* SiC [P6₃mc], C primary knock-on atom (PKA), 4H structure, one of the nonequivalent lattice sites, 4-fold coordinated by Si, 192-atom simulation cell, T = 0 K, initial velocity along [0.45 0.55 -1 0.12] at 26° to a nearest-neighbor direction, aimed 0.8 Å wide of the C atom 3.0 Å ahead: r²SCAN molecular dynamics (remark: not checked against measurements; from the kinematics of one head-on collision with a free atom) minimum hydrogen ion kinetic energy to reach the recoil threshold for any stable defect 172 eV, minimum helium ion kinetic energy to reach the recoil threshold for any stable defect 65.5 eV, minimum boron ion kinetic energy to reach the recoil threshold for any stable defect 49.2 eV, minimum fluorine ion kinetic energy to reach the recoil threshold for any stable defect 51.7 eV, minimum argon ion kinetic energy to reach the recoil threshold for any stable defect 69.1 eV, minimum arsenic ion kinetic energy to reach the recoil threshold for any stable defect 103 eV
* a single Mo adatom on one layer of pseudomorphic Ru on Pt(111): transition-state theory on r²SCAN+rVV10 with PBEsol's prefactor (remark: not checked against measurements; the program warned about an electronic state; the slab's magnetism may be an artefact; the added element's arrangement is assumed; the prefactor is assumed, and may be tenfold off) Γex per path for adatom exchange with a surface atom at 25 °C 0.63 s⁻¹, Γex per path for adatom exchange with a surface atom at 100 °C 220 s⁻¹, Γex per path for adatom exchange with a surface atom at 250 °C 170000 s⁻¹, Γex per path for adatom exchange with a surface atom at 400 °C 6.6e+06 s⁻¹
* Ge–Si bond cleavage in GeH(SiH₃)₂-SiH₃ (a cluster model of SiGe) by NH₂O⁻ in aqueous solution, 3 extra explicit H2O, [etchant] = 1 M, direct route, no adduct: LC-ωPBE-D3(BJ)/SMD//B3LYP-D4 (remark: this method missed its lab check) G(reactant complex) − G(separated reactants) at 25 °C 31.2 kJ mol⁻¹, G(intermediate) − G(separated reactants) at 25 °C (bond broken, new group on the center) 131.9 kJ mol⁻¹, Gibbs free energy ΔG at 25 °C of the second transition state, in which the Ge–O bond forms and hydrogen is transferred, referenced to infinitely separated reactants 147.6 kJ mol⁻¹, relative free energy of the product complex (PC) at 25 °C, with the sum of the isolated reactants set to zero 50.0 kJ mol⁻¹
* the reaction HI* → H* + I* on Si/Ti-terminated Ti5Si3(0001): RPBE//rev-vdW-DF2 (remark: not checked against measurements; the program warned about an electronic state) reaction energy at infinite separation of the adsorbed species -3.30 eV
* Zr [P6₃/mmc], F interstitial (Fᵢ), lowest-energy site, F coordinated by 6 Zr, F from HF with H₂ released: r2SCAN (remark: not checked against measurements) heat of solution without zero-point correction -1.42 eV, heat of solution with zero-point correction -1.48 eV
* Si dangling bond (backed by three Si) with added S near the interface of SiO2 on Si0.75Ge0.25(001) strained to Si, at a depth of 0.8 Å in the Si₀.₇₅Ge₀.₂₅ from interface 2: r2SCAN (remark: one site in one model; the site was built around H, so may be tight; a lower structure may be missing; the passivant also bonds to other atoms; its depth differs with its charge; not checked against measurements) energy required to remove the S atom to a free neutral atom at fixed defect charge -1 3.41 eV, Eb vs. free S atom (EF = Ec of Si₀.₇₅Ge₀.₂₅, > 0 if bound) 3.41 eV
* sub-stoichiometric Pbcn HfO₂ with uncompensated vacancies on 3.12% of the O sublattice, epitaxially constrained to the polar phase's -2% biaxially strained (001) plane, in its own most stable orientation, Hf₃₂O₆₂ cell: PBEsol (remark: not checked against measurements) energy relative to the polar orthorhombic Pca2_1 film 55.2 meV per formula unit
* gaseous GeCl(OH)2, name: chlorodihydroxogermanium: binary-encounter-Bethe (BEB) theory on G0W0 levels//ωB97X-D3(BJ) (remark: not checked against measurements) Maxwellian electron-impact ionization rate coefficient at Te = 2 eV 2e-16 m³/s, Maxwellian electron-impact ionization rate coefficient at Te = 3 eV 1.8e-15 m³/s, Maxwellian electron-impact ionization rate coefficient at Te = 5 eV 1.2e-14 m³/s, Maxwellian electron-impact ionization rate coefficient at Te = 10 eV 6.8e-14 m³/s
* wurtzite Al₀.₆₇Sc₀.₃₃N(0001) capacitor with short-circuited Pt(111) electrodes, 8 cation planes thick, ordered alloy with zigzag chains of the rarer cation, fcc Pt strained to fit the film, abrupt single-domain model, with 1 N removed and 1 O added for each outermost cation at its top interface, polarized away from the top interface: r²SCAN+rVV10 (remark: not checked against measurements) top-interface n-type SBH change from its stoichiometric value -0.07 eV
* GaP, Au at the Ga position (Au_{Ga}), charge +1, spin 3/2, about Td symmetry, nucleus: P with 4 Ga at 2.36 Å, 9.74 Å from the atom with the most spin, mean of 12 alike: r²SCAN on HSE06 geometries (remark: the ground state is unsure) Voronoi atomic spin population ρ 0.012 electrons
* Ir(111)/double-layer graphene coincidence interface containing W, area per solute 0.83 nm², commensurate at 13:16 surface cells, twist angle of 13.9°, in-plane strains of -0.5% and -0.5% in the graphene: rev-vdW-DF2 (remark: the same calculation in r2SCAN missed its lab check; an idealized interface, with no sites tried inside the graphene) change in Griffith work of interfacial separation per solute atom (Rice-Wang, negative if embrittling), solute on the iridium fracture surface 0.00 eV
* Cs interstitial in a-Si₂N₂O, q = +1, mean over supercells: PBEsol on r²SCAN geometries (remark: not checked against measurements; a learned potential made the glass; the guest binds to a flaw of the glass in some cells; the glass settles at the lowest site, which raises the barrier; a lower path may be missing) migration energy barrier to a distance of 10 Å, referenced to the lowest site 6.86 eV
* gas-phase EI fragmentation e⁻ + AlCl₂{N(SiMe3)2} → AlCl₂⁺ + •N(SiMe3)2 + 2 e⁻, hmds: bis(trimethylsilyl)amido: ωB97M-V//ωB97X-D3(BJ) (remark: not checked against measurements) minimum energy thermochemically required for the reaction at 0 K 12.68 eV
* wurtzite Al₀.₇₅Sc₀.₂₅N doped with O (6.25% of anion sites), charge-compensated by cation vacancies (2.08% of cation sites), (0001) film, in-plane biaxial strain +2%, a single quasi-random Al₃₅Sc₁₂N₄₅O₃ configuration, best (lowest) unconstrained path found for reversing P in 48 f.u.: HSE06 on r²SCAN+rVV10 geometries (remark: not checked against measurements) polarisation switching barrier 57.9 meV per formula unit
* clean Cu(110), ordered monolayer of the amine C10H6F17N (R-NH2 → RNH2*, R = 1H,1H,2H,2H-perfluorodecyl), coverage 3.72 molecules nm⁻², 2 per surface cell: rev-vdW-DF2 (remark: not checked against measurements) bare-surface work function Φ0 4.73 eV
* gaseous LaCl2I, name: dichloroiodolanthanum: binary-encounter-Bethe (BEB) theory on G0W0 levels//ωB97X-D3(BJ) (remark: not checked against measurements) maximum total electron-impact ionization cross section 18.1 Å², peak position of the electron-impact ionization cross section 60 eV
* rutile SnO₂, Ga-Ga pair (Ga_{Sn}–Ga_{Sn}), charge -1, spin 1/2, about Cs symmetry, nucleus: Sn with 6 O at 2.04 to 2.18 Å, 2.18 Å from the atom with the most spin: PBEsol on HSE06 geometries (remark: the isotropic part lacks core polarization) Fermi contact term of the ¹¹⁹Sn hyperfine interaction 190 MHz, anisotropic part (A∥ − a)/2 of the ¹¹⁹Sn hyperfine interaction 5.57 MHz
* O interstitial near the SiO₂–Si(111) interface, 0.9 Å into the Si from interface 1, bonded to 2 Si at charge 0: r2SCAN (remark: one site in one model; shallow levels aren't counted; the defect moves or rebonds away from this site) stable defect charge state q from VBM to CBM of Si 0.00 e
* amorphous In-Ga-Zn oxide (In:Ga:Zn = 3:1:1), In atom (bonded to 5 O; 3.51 Å from the defect) at an O vacancy (charge +2; the missing O was bonded to 2 In and 1 Ga; nearest metals Ga at 2.1 Å, In at 2.2 Å, In at 2.3 Å, In at 3.2 Å and Zn at 3.3 Å): HSE06 on r²SCAN geometries (remark: such values missed their lab check, which had only other elements; a learned potential made the glass; includes a lasting rearrangement of the glass) ¹¹⁵In NQCC (C_Q) -271 MHz
* Ge_Si in the vicinity of the SiO₂/Si₃N₄ heterointerface, a-SiO₂ side, 0.9 Å from interface 2, local coordination 1 N + 3 O: HSE06 (remark: one site in one model; this method missed its lab check) effective electron correlation energy, U_eff, of the defect in charge state -1 -0.25 eV
* non-polar orthorhombic HfO₂ (space group Pbcn) doped with 6.25 cat.% Sc and charge-balanced by oxygen vacancies on 1.56% of oxygen sites, coherent with the (001) plane of the polar phase at -2% biaxial strain, in its own most stable orientation, one SQS supercell (Hf₃₀Sc₂O₆₃): r²SCAN+rVV10 effective coordination number of Sc 5.4, mean interatomic distance from Sc to its bonded neighbors 2.074 Å, effective coordination number of Hf 5.7, mean interatomic distance from Hf to its bonded neighbors 2.071 Å, effective coordination number of O 2.9, mean interatomic distance from O to its bonded neighbors 2.072 Å
* inward migration of N at the Al₃Ta(110) surface with Al termination, most weakly bound atom of a 4.3 atoms/nm² N adlayer (3 per cell), the rest remaining adsorbed, from its most stable subsurface site within 2.15 Å of the surface to its most stable site at a depth of 2.15–5 Å: r²SCAN+rVV10 on rescaled rev-vdW-DF2 geometries (remark: not checked against measurements) ZPE-uncorrected overall barrier 1.82 eV
* short-circuited W(110)/HfO₂(001)/W(110) capacitor with a polar Pca2_1 film, 8 cation planes thick, bcc W strained to fit the film, abrupt single-domain model, polarization counted from cubic fluorite, with 1/2 N added for each outermost cation at its top interface, polarized toward the top interface: RPBE on r²SCAN+rVV10 geometries (remark: not checked against measurements; includes any change in the interface's reconstruction) excess-N formation energy E_f relative to the stoichiometric interface (μN from N₂ at 0 K, uncorrected) -1.40 eV per N added
* clean Pd(111), surface Pd atom (bonded to 9 Pd, and to C of the adsorbate; 0.2 Å above the adsorbate-free surface's top heavy atom; one of 2 alike) beside reacted AlEt3 (split into C2H5Al (on Pd) and 2 × C2H5 (on Pd)), surface coverage 0.95 nm⁻²: RPBE ΔSCF on r²SCAN+rVV10 geometries (remark: its lab check passed, but had no case like this; other products may be lower) EB(Pd 3d5/2) (EF = 0, calibrated to one experimental line) 335.83 eV, Pd 3d5/2 BE shift from the substrate signal 0.74 eV